- product complex of the gas-phase ligand exchange IrCl(CO)3 + Al(N(CH3)2)3 → Ir(N(CH3)2)(CO)3 + Al(N(CH3)2)2Cl, 2S+1 = 1: ωB97X-D3(BJ) S − S(separated reactants) at 298 K and 1 bar -219.8 J/(mol K), bond length d_Ir–N of the additional bond between the two reacting species 2.16 Å, MBO of the extra Ir–N bond between the two reactants 0.40, Hirshfeld group charge Q of the atoms originating from the first reactant -0.10 e
- substitutional Mn on the Al site at the Σ7(321)[-111] symmetric tilt grain boundary in CsCl-type NiAl, number of solute atoms per unit GB area = 3.26 nm⁻²: DFT-r2SCAN shortest Mn–Ni interatomic distance 2.47 Å, shortest Mn–Al interatomic distance 2.67 Å, net Bader charge of the Mn solute atom 0.63 e, extra boundary-normal displacement of the grains compared with the clean boundary (positive = expansion) 0.01 Å, magnetic moment of the Mn solute 3.82 μB
- solution-phase equilibrium [Ru(C2H3O2)2(H2O)4]⁺ ⇄ [Ru(C2H3O2)2(OH)(H2O)3] + H⁺ (solvent: water), ligand, in any protonation state: acetate: ωB97M-V/SMD//B3LYP-D4 with no outer waters and a literature proton hydration energy (remark: this method missed its lab check; the method's mean absolute error on like measurements is 4.1 log units) pK_a at 25 °C -0.4, standard molar Gibbs energy of reaction at 25 °C -2.4 kJ/mol
- monolayer MoS2, one impact of a neutral 50 eV Ar atom, impact at 75° to the surface normal on a slab at 0 K, incoming line at perpendicular distances of 1.74 and 1.81 Å from two uppermost S atoms, depth positive below the highest host atom and negative above: r²SCAN molecular dynamics (remark: one trajectory, not a mean) kinetic energy (KE) of the substrate atoms at a simulation time of 125.6 fs 1.77 eV, kinetic energy (KE) of the substrate atoms at a simulation time of 167.1 fs 2.04 eV
- splitting of surface-bound H2O2 into surface-bound OOH and H on the molybdenum (110) surface already carrying 2.3 ethylcyclopentadienyl ligands per square nanometer, slab area 1.75 × 10⁻¹⁴ cm² per cell: optB88-vdW//rev-vdW-DF2 (remark: the same calculation in rev-vdW-DF2 missed its lab check on clean surfaces' barriers; only an estimate, as no saddle converged; the clean surface's cell may differ in width; the clean surface's value is doubtful; the top lies below the separated reactants or products) transition-state destabilisation relative to the clean surface, both energies referenced to the gas (positive = less stable) 0.24 eV
- cubic diamond (carbon), arsenic on a lattice site neighboring a native carbon interstitial, charge +2, C1 but nearly Cs symmetry, local vibrational mode: the 3rd highest of 3 found about its light atoms, mostly of atoms other than the defect's C: DFT-r2SCAN squared amplitude of the mode's normalized mass-weighted eigenvector on one C atom 1.30 Å from the defect's C 0.45, modal KE fraction (nearby C, higher value of 2) 0.31, fraction of the mode's kinetic energy on a nearby C atom (smaller contribution of 2 such atoms) 0.17
- rutile (titanium dioxide), fluorine replacing oxygen neighboring a titanium monovacancy, charge -3, atom: F with 2 Ti at 1.95 to 2.02 Å, part of the defect: r²SCAN ΔSCF (remark: such values missed their lab check, which had only other elements) F 1s core-level shift with respect to F_O in the +1 charge state -0.71 eV, initial-state term of ΔEB(F 1s) (reference: F on the O site, defect charge +1) -0.62 eV, core-hole screening contribution to the F 1s binding-energy shift with respect to substitutional F_O with charge +1 -0.09 eV
- perovskite-phase CaTiO3 with Na occupying 2 of the Ca sites and Nb occupying 2 of the Ti sites in 8 formula units, constant-strain, single-domain values at 0 K for one stress-free quasirandom P1 structure, pseudocubic axes ordered a ≤ b ≤ c: DFT (LDA) (remark: the same calculation in r2SCAN+rVV10 missed its lab check; the perovskite cell's tilts and polarity may come from its cation order; the cell is polar, so this may be a frozen ferroelectric's response; r2SCAN+rVV10 overestimates undoped CaTiO3's permittivity) lowest principal static dielectric constant 69.6, intermediate principal static dielectric constant 121, static dielectric constant εs (largest principal component) 158
- alpha-Ga2O3 (R-3c), interstitial Au: DD-RSH-CAM (remark: a lower state may be missing; spin-orbit coupling matters here, and is left out; less sure for a partly filled d or f shell; the host's gap may be too wide; the guest may have taken a host atom's site; this method missed its lab check) (4+/3+) level relative to the valence band maximum 2.04 eV, (4+/3+) level's depth below the conduction band minimum 3.85 eV, (3+/2+) level relative to the valence band maximum 2.94 eV, (3+/2+) level's depth below the conduction band minimum 2.96 eV, (2+/+) level relative to the valence band maximum 3.55 eV, (2+/+) level's depth below the conduction band minimum 2.34 eV
- gas-phase dissociation GeCl3(SMe)⁺ → GeCl3 + SMe⁺ (rearranged): ωB97M-V//ωB97X-D3(BJ) (remark: not checked against measurements) dissociation energy D_0 1.49 eV
- TS1 for HF-induced cleavage of the Si-Si bond of the Si cluster model SiF3-SiH2OH in water, 3 further explicit waters, etchant at 1 mol/L, associative path; at this point: Si-F forms, Si-O forms and H transfer: B3LYP-D4/C-PCM Si-Si bond distance (bond to the leaving group) 2.364 Å, imag. freq. (abs. value) 149 cm-1
- Cu (Fm-3m), ordered alloy with Ti on 1 of 16 Cu sites, neutral Cu15Ti cell of symmetry Im-3m, in tension along [110], other stresses relaxed: RPBE (remark: not checked against measurements; earlier instabilities weren't tested) ideal tensile strength (first maximum of the true stress) 3.83 GPa, engineering tensile strain at peak stress 6.9 %, relative change in ideal tensile strength (ITS) compared with the undoped material -13.6 %
- ruthenium (P6_3/mmc, no. 194), ordered alloy with Ti substituting for 1 of 16 Ru atoms, charge-neutral Ru15Ti cell with P-6m2 symmetry: DFT-r2SCAN average cell edge a reduced to the host unit cell 2.707 Å, mean c lattice constant per host cell 4.285 Å
- amorphous oxide of Ga and Zn in the atomic ratio 5:1, O atom (bonded to 2 Ga and 1 Zn at 1.85 to 1.89 Å), melt-quench model no. 8, without defects: HSE06 on r²SCAN geometries (remark: such values missed their lab check; a learned potential made the glass) C_Q(¹⁷O) 6.37 MHz
- amorphous In-Ga-Zn oxide (In:Ga:Zn = 1:2:1), Zn atom (bonded to 4 O at 1.84 to 2.14 Å), defect-free, quenched sample 6: DFT-r2SCAN (remark: such values missed their lab check; a learned potential made the glass) ⁶⁷Zn quadrupole coupling C_Q (eQV_zz/h) -32.8 MHz, electric field gradient asymmetry parameter 0.65
- perovskite-phase SrZrO3 with Zn occupying 1 of the Zr sites and La occupying 2 of the Sr sites in 8 formula units, most favorable arrangement found, cell and ions relaxed, space group P1, pseudo-cubic axes with a ≤ b ≤ c, monodomain fixed-strain response at 0 K: DFT-PBEsol (remark: not checked against measurements; the cell is polar, so this may be a frozen ferroelectric's response) effective k value along a over ±1 MV/cm 35.7, a-axis polarisation induced by a field of 1 MV/cm 3.07 μC/cm², stored energy density ∫E dP from 0 to 1 MV/cm along a 1.53 J/cm³
- clean Au(111), ordered monolayer of the sulfonic acid C12H26O3S (R-SO3H → RSO3* + ½ H2, R = dodecyl), molecules packed at 3.92 per nm², 2 to a cell: optB88-vdW on rev-vdW-DF2 geometries (remark: not checked against measurements; without the herringbone reconstruction) energy of reaction per attached molecule starting from the unfunctionalised substrate and the gas (negative if downhill) -1.49 eV
- wet-etch step in which HF in water breaks the Ta-O bond of the Ta2O5 cluster model TaO(OH)2-OTaO(OH)2, microsolvated by 4 extra waters, 1 mol/L etchant, metal binds the entering ligand first: r²SCAN-D4/SMD//B3LYP-D4 (remark: this method missed its lab check; the vibrations don't confirm a saddle; includes the metal's uptake of water; the metal may hold too few waters; forms with a further bridge, which can be much lower, were left out) ΔG(TS3, Ta–O cleavage) vs. separated reactants at 25 °C -70.3 kJ/mol
- pristine TiN(100), ordered monolayer of the carboxylic acid C7HF5O2 (R-COOH → RCOO* + ½ H2, R = pentafluorophenyl), molecules packed at 2.8 per nm², 1 to a cell: rev-vdW-DF2 (remark: this kind of calculation missed its lab check; such tilts were far too large) cant angle of the chains from the surface normal 48 °
- Al2SbAs (P-4m2), W on Al's site, an ordered alloy: r²SCAN+rVV10 W–As nearest-neighbour bond length for charge +1 2.49 Å, off-center displacement of W (charge state +1) 0.09 Å, W–As nearest-neighbour bond length for charge 0 2.52 Å, off-center displacement of W (charge state 0) 0.22 Å
- rhodium silicide (Pnma, no. 62), interstitial iodine, alternative low-energy site, I kicks out a host Si atom and occupies its site, coordinated by 6 Rh and 3 Si, 0.10 Å from the nearest ideal Si position, with host Si displaced off-lattice: DFT-r2SCAN smallest ħω of the three localized I modes in a rigid host lattice 19 meV, second-lowest of the three local vibrational mode energies of I (host atoms fixed) 23 meV, energy of the highest of the three local vibrational modes of I in a frozen host lattice 24 meV
- diamond-cubic Ge (Fd-3m), P on Ge's site next to P on Ge's site, net spin 0 μB at charge +2 and 1 μB at charge +1: DFT-r2SCAN (remark: the pair isn't bound at some charges; one charge would lose its carrier to a band; from an extrapolated curve; such values missed their lab check) relaxation energy in charge state +1, from the equilibrium geometry of charge state +2 0.29 eV, Huang–Rhys factor S for relaxation in charge state +1 from the geometry of charge state +2 20
- Hf(NMe2)4 adsorbed on bare tetragonal W2N(001), of the β-Mo2N type, coverage 0.68 per nm², intact: vdW-DF2 (remark: the surface is metastable, as it has a lower form) min. d(N–W), adsorbate N to surface W 2.27 Å
- a Si dangling bond (backed by two Si and one O) near the interface of HfO2 on Si(001), 0.6 Å into the Si from interface 2, the lower (001) face of Si against HfO2, total charge 0, reaction: Si-H + H2O → Si-OH + H2: DFT-r2SCAN (remark: one path at one site in one model; not checked against measurements) forward reaction barrier 1.67 eV, ETS − EFS 2.54 eV, EFS − EIS -0.86 eV
- alpha-cristobalite SiO2 (101) surface carrying 4.9 × 10¹⁴ single silanols/cm², band of the Si-O stretch of OH bonded to Si (mixed with the bend of OH bonded to Si; motion of the slab's own bonds; the lower in wavenumber of 2 such; 3 modes per cell) at the reacting site after the step O-MoOCl3* + H → O-MoOCl2* + HCl (earlier: MoOCl4 binds at O-H and loses Cl as HCl), computational cell 1.6 nm² in area: rev-vdW-DF2 (remark: the product may have lower forms) average length of the stretching bonds 1.642 Å
- oxygen-vacancy–nitrogen complex near the interface of an amorphous Al2O3 film on amorphous InGaZn4O7, at a depth of 6.4 Å in amorphous InGaZn4O7 from interface 1: HISS (remark: one site in one model; a lower structure may be missing; the passivant doesn't stay bonded at the defect; a nearby site is lower; a lower state of another sort isn't counted; includes a wider rearrangement of the stack; not checked against measurements) binding energy with respect to atomic N (positive = exothermic binding) at EF = EV of amorphous InGaZn4O7 7.76 eV, binding energy of N relative to a free N atom (positive if bound), Fermi level at midgap of amorphous InGaZn4O7 2.67 eV
- one adsorbed Au atom on an Rh(110) substrate: transition-state theory on PBEsol (remark: the same calculation in r2SCAN+rVV10 missed its lab check on barriers) surface-diffusion hop rate per path, second-lowest-barrier direction, 25 °C 4.9e-08 s⁻¹, surface-diffusion hop rate per path, second-lowest-barrier direction, 100 °C 0.00044 s⁻¹, surface-diffusion hop rate per path, second-lowest-barrier direction, 250 °C 14 s⁻¹, surface-diffusion hop rate per path, second-lowest-barrier direction, 400 °C 4500 s⁻¹
- one adsorbed C atom on an Ta(100) substrate: r²SCAN+rVV10 (remark: not checked against measurements) Ead, free-atom reference (negative for exothermic adsorption) -9.578 eV
- regular Si-Si bond with added NH near the interface of Si4O5N2 on Si(001), at a depth of 0.1 Å in amorphous Si4O5N2 from interface 2: DFT-HSE06 (remark: one site in one model; a metastable level; a lower structure may be missing; this method missed its lab check) (+2/+1) charge transition level above the Si VBM 0.20 eV
- NiCl2 + SiHCl3 → NiH(SiCl3)Cl2 (gas phase, oxidative addition): transition-state theory with Eckart tunneling on PBE0-D3(BJ)//ωB97X-D3(BJ) (remark: the same calculation in ωB97M-V missed its lab check on rates; in ωB97M-V at 300 °C it's limited by the product's own Gibbs energy, so only an upper bound; a species has a lower, rearranged form; a species has a lower isomer; part of the path wasn't followed, so the barrier may be higher; needs a change of spin, so may be far slower; a far lower saddle may exist; may be far slower at low pressure; a species is a high-lying quintet, not what would really form) base-10 logarithm of the bimolecular rate constant in cm³ molecule⁻¹ s⁻¹ for the triplet path at 100 °C in the high-pressure limit -55.0, base-10 logarithm of the bimolecular rate constant in cm³ molecule⁻¹ s⁻¹ for the triplet path at 200 °C in the high-pressure limit -45.9, base-10 logarithm of the bimolecular rate constant in cm³ molecule⁻¹ s⁻¹ for the triplet path at 300 °C in the high-pressure limit -39.9, base-10 logarithm of the bimolecular rate constant in cm³ molecule⁻¹ s⁻¹ for the triplet path at 400 °C in the high-pressure limit -35.7
- bcc niobium, vacancy-mediated chromium diffusion on the niobium sublattice, path: the lowest for long-range travel: DFT-PBEsol (remark: an unconfirmed saddle) diffusion barrier 1.28 eV
- amorphous In-Ga-Zn-O (In:Ga:Zn = 3:1:1), In atom (bonded to 6 O; 3.26 Å from the defect) at interstitial H (charge -1; as a hydroxyl; nearest metals In at 2.7 Å, In at 2.7 Å, In at 2.7 Å, In at 2.8 Å and Ga at 3.1 Å): DFT-r2SCAN (remark: such values missed their lab check, which had only other elements; a learned potential made the glass; metals trap two of the electrons, and in HSE06 such forms are almost never as stable as charge +1; includes a lasting rearrangement of the glass; the sign means little, as η is near 1) ¹¹⁵In nuclear quadrupole coupling constant (C_Q) 197 MHz, electric field gradient asymmetry parameter 1